Computed values

Crystal, Space group, Functional, Remark, E_f [eV/atom]
WV2CN2, I4/mmm, PET-OMat-S (machine-learned potential), -, -0.57
Ti4AuTl3, P4/mmm, rev-vdW-DF2, doubtful: it includes the strain energy of another functional's geometry, -0.03
Y3ScAl4, Im-3m, LDA, doubtful: it includes the strain energy of another functional's geometry, -0.43
SnCdSeTe, P63mc, HSE06, doubtful: it includes the strain energy of another functional's geometry, -0.36
KNa4Br5, Immm, GGA-PBEsol, -, -1.70
Cd4SSe3, Pmm2, r2SCAN+rVV10, -, -0.75
Au2InBi2, P63/mmc, PET-OMat-S (machine-learned potential), -, -0.06
La2Pd4As3Sb, P-4m2, WC, doubtful: it includes the strain energy of another functional's geometry, -0.90
V4Mo3Ir, P4/mmm, OFR2, -, -0.23
WPd4, R-3m, HSE06, -, -0.03
rubidium lead trichloride, R-3, GGA-PBEsol, -, -1.51
B13N2, R-3m, LAK, doubtful: it includes the strain energy of another functional's geometry, -0.20